Simulation summary

4H-silicon carbide, diffusion of the S_Si-v_Si complex, path: the lowest for long-range travel within one plane, charge -2
functional: DFT (PBEsol)
remark: not checked against measurements
migration barrier: 4.42 eV

IrO2 in P42/mnm, Cu migration by the interstitial mechanism
functional: RPBE on r2SCAN geometries
remark: not checked against measurements; a structure wasn't relaxed in its final electronic state
migration barrier (along [001]): 0.07 eV
migration barrier (in all three dimensions): 2.42 eV
solution energy at the highest saddle (against bulk Cu): 3.16 eV

adsorbed atomic Si on the Si-terminated surface of (011)-oriented C54 TiSi2, top atoms shifted to the lowest form found in the cut's own cell, with a the shortest axis and c the longest
functional: r2SCAN meta-GGA
remark: this method missed its lab check on pure metals' adatoms; its lowest form is Si vacancy plus 2 × Si adatom; a lower path may exist; this form of the face wouldn't be stable in equilibrium
migration barrier (along [-100]): 1.10 eV
migration barrier counted from the lowest metastable state on its path (along [-100]): 0.67 eV
migration barrier (across [-100]): 1.28 eV
migration barrier counted from the lowest metastable state on its path (across [-100]): 0.85 eV

zinc blende ZnS in F-43m, cubic, diffusion of the Cl_S-v_S complex, path: the lowest for long-range travel, charge +1
functional: r2SCAN meta-GGA
remark: not checked against measurements
migration barrier: 2.65 eV

hexagonal vanadium aluminum carbide in P63/mmc, hexagonal, vacancy-mediated ruthenium diffusion, substitutional on the Al site, paired with V_Al
functional: optB86b-vdW on r2SCAN geometries
remark: not checked against measurements; activation energies built on it missed their lab check
migration barrier (within the (001) plane): 1.03 eV
top of the highest hop in which the guest moves (above the lowest guest-vacancy pair): 1.03 eV

hexagonal titanium diboride in P6/mmm, hexagonal, vacancy-mediated silicon diffusion, substitutional on the Ti site, paired with V_Ti
functional: HSE06 on r2SCAN geometries
remark: not checked against measurements; an upper bound; a hybrid on so coarse a k-mesh is unreliable in a metal; activation energies built on it missed their lab check
migration barrier (within the (001) plane): 5.02 eV

Zr vacancy on the Al/Zr-terminated (100) surface of L1_2 Zr3Al, top atoms rearranged into the most stable geometry found in the bulk-terminated surface cell
functional: RPBE
remark: the same calculation in r2SCAN missed its lab check on pure metals' adatoms; uses lower magnetic states in which it wasn't relaxed
migration barrier: 1.85 eV
activation energy of diffusion, formation plus migration (stoichiometric crystal at 300 °C): 3.22 eV

calcium vacancy defect on the Ca-terminated (311) surface of Al2Ca (Strukturbericht C15), non-reconstructed surface, lowest-γ termination
functional: RPBE
remark: the same calculation in r2SCAN missed its lab check on pure metals' adatoms; its lowest form is Al vacancy plus Al on Ca's site; a lower path may exist; this ideal face wouldn't be stable in equilibrium
migration barrier (along [0-11]): 1.04 eV
activation energy of diffusion, formation plus migration (along [0-11], stoichiometric crystal at 300 °C): 1.84 eV
migration barrier counted from the lowest metastable state on its path (along [0-11]): 0.98 eV

tetragonal dititanium nitride in P42/mnm, tetragonal, vacancy-mediated ruthenium diffusion, substitutional on the Ti site, paired with V_Ti
functional: optB86b-vdW on r2SCAN geometries
remark: not checked against measurements; activation energies built on it missed their lab check
migration barrier (in all three dimensions): 2.72 eV
top of the highest hop in which the guest moves (above the lowest guest-vacancy pair): 2.72 eV

W in Pm-3n, Al migration by the vacancy mechanism, on W's site, paired with a vacancy of W
functional: r2SCAN meta-GGA
remark: not checked against measurements
migration barrier (along [010]): 2.90 eV
upper bound on the migration barrier (in all three dimensions): 2.91 eV
top of the highest hop in which the guest moves (above the lowest guest-vacancy pair): 2.43 eV
solute-vacancy binding energy (positive if they attract): 0.09 eV

diffusion of the As interstitial or interstitialcy along the Σ5 (210)[001] symmetric tilt grain boundary in diamond-cubic Si, charge 0
functional: DD-PBE0
remark: not checked against measurements; its electronic state is unsure
migration barrier (along [001]): 0.82 eV
migration barrier in the easiest direction minus the bulk's: 0.61 eV
migration barrier in the easiest direction minus the bulk's, plus the segregation energy: -1.03 eV

NbN in P-6m2, Si migration by the interstitial mechanism
functional: RPBE on r2SCAN geometries
remark: not checked against measurements
migration barrier (within the (001) plane): 1.69 eV
upper bound on the migration barrier (in all three dimensions): 2.64 eV
solution energy at the highest saddle (against bulk Si): 9.68 eV

trigonal Pd2Al3 in P-3m1, trigonal, Pd_i defect
functional: RPBE
remark: the same calculation in r2SCAN missed its lab check on diffusion in compounds; a lower path may exist
migration barrier (along c): 4.10 eV
activation energy of diffusion, formation plus migration (along c, stoichiometric crystal at 300 °C): 4.61 eV

diamond-cubic germanium, diffusion of interstitial lithium, path: the lowest for long-range travel, charge +1
functional: DFT (PBEsol)
migration barrier: 0.45 eV

Hf surface vacancy on CuAl2-structured Hf2Si(110) with Hf termination, top atoms rearranged into the most stable geometry found in the bulk-terminated surface cell
functional: RPBE
remark: the same calculation in r2SCAN missed its lab check on pure metals' adatoms; a lower path may exist; uses lower magnetic states in which it wasn't relaxed; this form of the face wouldn't be stable in equilibrium
migration barrier (along [1-1-1]): 2.20 eV
activation energy of diffusion, formation plus migration (along [1-1-1], stoichiometric crystal at 300 °C): 2.73 eV
migration barrier (across [1-1-1]): 3.24 eV
activation energy of diffusion, formation plus migration (across [1-1-1], stoichiometric crystal at 300 °C): 3.77 eV

hexagonal osmium in P63/mmc, hexagonal, vacancy-mediated tungsten diffusion, substitutional on the Os site, paired with V_Os
functional: r2SCAN meta-GGA
remark: not checked against measurements
migration barrier (within the (001) plane): 3.26 eV
upper bound on the migration barrier (in all three dimensions): 3.38 eV
top of the highest hop in which the guest moves (above the lowest guest-vacancy pair): 2.47 eV
solute-vacancy binding energy (positive if they attract): 0.03 eV

diffusion of the interstitial C in bulk tetragonal WSi2
functional: RPBE
remark: the same calculation in r2SCAN missed its lab check
migration barrier: 0.80 eV

Al adatom on the La-terminated C15 Al2La(331) surface, non-reconstructed surface, lowest-γ termination
functional: DFT (PBEsol)
remark: the same calculation in r2SCAN missed its lab check on pure metals' adatoms; a lower path may exist; this ideal face wouldn't be stable in equilibrium
migration barrier (across [-110]): 2.09 eV

hexagonal zirconium diboride in P6/mmm, hexagonal, vacancy-mediated molybdenum diffusion, substitutional on the Zr site, paired with V_Zr
functional: RPBE on r2SCAN geometries
remark: not checked against measurements; activation energies built on it missed their lab check
migration barrier (within the (001) plane): 6.25 eV
upper bound on the migration barrier (in all three dimensions): 8.04 eV
top of the highest hop in which the guest moves (above the lowest guest-vacancy pair): 6.25 eV

Au vacancy on Al-terminated P21/m AuAl(001), ideal bulk cut, most stable termination, unit cell with β = 92°
functional: DFT (PBEsol)
remark: the same calculation in r2SCAN missed its lab check on pure metals' adatoms; its lowest form is Au vacancy plus Al on Au's site plus Au on Al's site; a lower path may exist; may depend on the cell's size; may not be converged with the cell's size; this ideal face wouldn't be stable in equilibrium
migration barrier (across [010]): 1.19 eV
saddle-point energy relative to the unreconstructed defect (across [010]): 0.42 eV

Ta2AlC in P63/mmc, Cu migration by the interstitial mechanism
functional: r2SCAN meta-GGA
remark: not checked against measurements
migration barrier (within the (001) plane): 0.91 eV
upper bound on the migration barrier (in all three dimensions): 8.10 eV
solution energy at the highest saddle (against bulk Cu): 1.60 eV

wurtzite gallium(III) nitride in P63mc, hexagonal, diffusion of interstitial titanium, path: the lowest for long-range travel within one plane, charge +2
functional: HSE06 hybrid DFT
remark: a change of spin could lower the barrier; not checked against measurements
migration barrier: 2.12 eV
migration volume (positive if pressure raises the barrier): 6.8 Å³

adatom of silicon on the MnP-type RhSi(101) surface terminated by both Rh and Si atoms, top atoms rearranged into the most stable geometry found in the bulk-terminated surface cell
functional: RPBE
remark: the same calculation in r2SCAN missed its lab check on pure metals' adatoms; a lower path may exist
migration barrier (across [010]): 0.71 eV
activation energy of diffusion, formation plus migration (across [010], stoichiometric crystal at 300 °C): 1.62 eV

baddeleyite-type hafnia, diffusion of interstitial cobalt, path: the lowest for long-range travel along one line, charge +2
functional: HSE06 hybrid DFT
remark: a change of spin could lower the barrier; not checked against measurements
migration barrier: 3.47 eV